DFT results

Calculations on CoSO4 [Cmcm] with r2SCAN+U yield a nearest neighbours (S–O) of 1.46 Å and a nearest neighbours (Co–O) of 2.02 Å.
With r2SCAN+rVV10 with HSE06 band edges, we obtain for Li at the Zn position (Li_Zn) in Cd2ZnTe2Se [Cmc2_1, #36] (at the chemical potential limit most favorable to the defect) a formation energy with Fermi level at valence band top (charge 0) of 0.88 eV and a formation energy with Fermi level at valence band top (charge -1) of 0.94 eV.
Calculations on the (110) surface plane of CsOH·2H2O [Pca2_1, #29] (terminated by 2 H (out of OH2) over OH3 (out of O2H4), half a layer of H, OH (out of O2H4), O (out of OH2) and OH, from the bulk band edges) with HSE06 yield an ionization potential of 6.5 eV.
With r2SCAN, we obtain for the (101) surface plane of Sc2Mg2CuAu2Zn [P-4m2, #115] (terminated by CuZn over 2 Sc and, on the other side, terminated by 2 Mg over 2 Au) a mean surface energy of 1.29 J/m² and a mean tensile surface stress averaged over directions of 0.5 N/m.
Calculations on a vacant Cd site (Va_Cd) in ordered Mg0.25Cd0.75Te [I-42m, #121] (4d site at (0, 0.5, 0.25)) with HSE06 (remark: further charges may be stable) yield a transition level above valence band (+2/0) of 0.36 eV, a transition level below conduction band (+2/0) of 1.66 eV, a transition level above valence band (0/-2) of 0.75 eV and a transition level below conduction band (0/-2) of 1.26 eV.
Calculations on the Mg-Sn pair (Mg_Hf–Sn_Hf) in baddeleyite-type HfO2 with r2SCAN yield a binding energy (positive if they attract) (Mg_Hf(0) + Sn_Hf(0) → Mg_Hf–Sn_Hf(0)) of 0.26 eV, a binding energy (positive if they attract) (Mg_Hf(-2) + Sn_Hf(0) → Mg_Hf–Sn_Hf(-2)) of 0.06 eV and a binding energy (positive if they attract) (Mg_Hf(-2) + Sn_Hf(-2) → Mg_Hf–Sn_Hf(-4)) of -0.43 eV.
With r2SCAN, we obtain for the (11-20) surface plane of Na2Nb2(P2O7)3 [P6_3/m, #176] (terminated by 4 O over 2 O (out of P2O2), half a layer of O, 2 P (out of P2O2) and P4O) a computed gap at face of 1.09 eV.
With DD-RSH-CAM, we obtain for Li at the Cd position (Li_Cd) in CdSiAsP [I2_12_12_1, #24] (remark: further charges may be stable) a transition level above valence band (+1/-1) of 0.07 eV and a transition level below conduction band (+1/-1) of 1.78 eV.